Computed values

compound; system; theory; remark; electron SBH at the interface on the tail side of the polarization vector [eV]; electron Schottky barrier height with polarization pointing toward the interface [eV]; hole Schottky barrier height with polarization pointing away from the interface [eV]; p-type SBH (polarization into the interface) [eV]
shorted FeCAP made of (001)-oriented Pca21 ZrO2 and (111)-oriented, titanium-terminated TiN electrodes; 8 cation planes thick, rock-salt TiN strained to fit the film, abrupt single-domain model, polarization counted from cubic fluorite, with 1/2 F added for each outermost cation at its top interface, polarized away from the top interface; HSE06 band edges on the r2SCAN+rVV10 line-up; "this method missed its lab check; a band edge is near the Fermi level in r2SCAN+rVV10, so carriers may spill into the film; electrons in the film probably pin an interface's barrier"; 1.16; 0.66; 4.41; 4.91
wurtzite Al0.67Sc0.33N(0001) film sandwiched between two W(110) electrodes under short-circuit boundary conditions; 8 cation planes thick, ordered alloy with zigzag chains of the rarer cation, bcc W strained to fit the film, abrupt single-domain model, with 1/3 N added for each outermost cation at its top interface, polarized away from the top interface; HSE06 band edges on the r2SCAN+rVV10 line-up; this method missed its lab check; 1.58; 1.83; 2.65; 2.41
a shorted capacitor of tetragonal (P4mm) PbZr0.5Ti0.5O3 (001) between Rh-ended RhAl(001) electrodes; 17 cation planes thick, ending in (Zr,Ti)O2, ordered alloy, CsCl-type RhAl strained to fit the film, abrupt single-domain model; RPBE on r2SCAN+rVV10 geometries; "the same calculation in HSE06 missed its lab check; the electrode is strained by up to 5.2%; carriers spilled into the film in r2SCAN+rVV10, so barriers and fields reflect a pinned band edge, not the interface"; 1.19; -0.17; 1.32; 2.68
a shorted capacitor of polar (Pca21) Hf0.5Zr0.5O2 (111) between Ru(0001) electrodes; 6 cation planes thick, ordered alloy, hcp Ru strained to fit the film, abrupt single-domain model, polarization counted from cubic fluorite, with Hf in place of all the outermost cations at its top interface, polarized toward the top interface; PBEsol with a finer k-mesh on r2SCAN+rVV10 geometries; the same calculation in HSE06 missed its lab check; 1.56; 1.64; 2.45; 2.37
a shorted capacitor of tetragonal (P4mm) BaTiO3 (001) on SrO-ended SrRuO3(001) and under Pd(001); 17 cation planes thick, ending in TiO2, cubic perovskite SrRuO3 and fcc Pd strained to fit the film, abrupt single-domain model, polarized away from the top interface, reached by spontaneous reversal from the opposite polarity; TASK on r2SCAN+rVV10 geometries; "the same calculation in HSE06 missed its lab check; sensitive to spin; a band edge is near the Fermi level in r2SCAN+rVV10, so carriers may spill into the film"; 0.65; 0.32; 1.97; 2.30
a shorted capacitor of polar (Pca21) Hf0.5Zr0.5O2 (001) between Mo(110) electrodes; 8 cation planes thick, ordered alloy, bcc Mo strained to fit the film, abrupt single-domain model, polarization counted from cubic fluorite, with Ta in place of the metal of the electrode's first plane at its top interface, polarized away from the top interface; RPBE on r2SCAN+rVV10 geometries; the same calculation in HSE06 missed its lab check; 1.14; 1.33; 3.02; 2.83
shorted FeCAP made of (001)-oriented Pca21 Hf0.5Zr0.5O2 and (111)-oriented, nitrogen-terminated TiN electrodes; single-domain ordered alloy with 8 cation layers, abrupt contacts to rock-salt TiN strained to the film's lattice, zero of polarization at cubic fluorite, polarized away from the top contact, where 1/2 H is added per outermost cation; PBEsol on r2SCAN+rVV10 geometries; "the same calculation in HSE06 missed its lab check; an electrode reconstructed"; 1.78; 3.93; 2.33; 0.17